First-principles data

DFT-LDA predicts that Se substituting for O (6-fold site) in Li₇TaO₆ (space group R3) (1/24 substitution) has a theoretical maximum gap around the Fermi energy of 3.337 eV and a theoretical ε(lowest unoccupied) − ε(highest occupied) of 3.337 eV. hybrid DFT (HSE06) predicts that the (110) surface of MnCu₃Al₄ (space group P4/mmm) (8.2 Å thick layer) has a theoretical VBM–CBM gap of 0.0 eV. rVV10 predicts that Se substituting for S (next to 2 Ta and 1 W) in Ta₃WS₆Te₂ (space group P1) (1/24 substitution) has a lattice parameter a of 3.370 Å, a unit-cell edge length b of 5.907 Å, a c-axis lattice parameter of 13.59 Å, a ⟨d⟩ from the doped site to its 3 NNs of 2.628 Å and a volume change per atom of 0.446 %. hybrid DFT (HSE06) gives Er substituting for Ti (6-fold site) in TiO2(B) (space group C2/m) (1 in 12) a theoretical ε(lowest unoccupied) − ε(highest occupied) of 0.681 eV, a net μ_spin per cell of 4 μ_B and a maximum site-projected spin moment of 3.265 μ_B. DFT (r2SCAN) predicts that the (100) surface of Rh₂InP (space group Pmmn) (5.3 Å thick layer) has a DOS within ~0.2 eV of EF of 0.536 states/eV per atom. DFT (PBEsol) gives a neutral C interstitial in Hf₂Ta₃NbC₆ (space group P1̄) (24-site supercell) a DOS within ~0.4 eV of EF of 0.290 states/eV per atom. optB88-vdW predicts that the (110) surface of La₅YAg₄ (space group P4/mmm) (10.6 Å thick layer) has a DOS within ~0.2 eV of EF of 1.398 states/eV per atom. DFT (r2SCAN) gives a neutral Ga-site vacancy (site 1 of 5) in Ga₅AlN₆ (space group Pm) (24-site supercell) an average outward displacement of the defect's nearest neighbors of 0.191 Å and a largest displacement of a host atom of 0.226 Å. r2SCAN+SOC predicts that the (010) surface of Y₂CuAl₃ (space group Cm) (8.9 Å thick layer) has a theoretical VBM–CBM gap of 0.0 eV. GAM predicts that a neutral Te-site vacancy (site 2 of 2) in Cd₅STe₄ (space group I4̄m2) (30-site supercell) has a theoretical maximum gap around the Fermi energy of 1.007 eV and a theoretical ε(lowest unoccupied) − ε(highest occupied) of 1.007 eV. DFT (PBEsol) gives SrCl4 (space group P-1) a ΔEf of -1.5 eV/atom. SevenNet-l3i5+D3(BJ) (machine-learned potential) predicts that Al₇As₅Sb₂ (space group Imm2) has a bulk modulus K of 65 GPa. SOGGA11 predicts that Pd substituting for Ru in RuRh₄Al₅ (space group P4/mmm) (1/4 substitution) (remark: doubtful: it includes the strain energy of another functional's geometry) has a substitution energy of -0.4 eV. DFT (PBEsol) gives Ti₂RuNi₂Al₅ (space group P4/mmm) a C33 of 170.8 GPa, a C44 of 118.9 GPa, a ν (Hill average) of 0.280, a longitudinal sound velocity vl (polycrystalline) of 6.728 km/s, a transverse sound velocity vt of the polycrystalline aggregate of 3.716 km/s and a Debye temperature from elastic constants of 514.9 K. DFT (r2SCAN) gives Sr₂LaFeO₆ (space group Fm3̄m) (remark: not the ground state) a net magnetization of 0.3 μB/atom. DFT (PBEsol) gives MgFe6Ge4 (space group R-3m) a lowest zone-center optical phonon frequency (negative if imaginary) of 82.09 1/cm.